Computed values

- B₂CoNi₃ (space group Fmm2): DFT-r2SCAN max. atomic moment 1.38 μB, saturation magnetic polarisation J_s 0.00 T, spin polarization ratio at the Fermi energy (absolute value) 0.00 %, energy of the lowest non-ferromagnetic order relative to the ferromagnetic state -28 meV per magnetic atom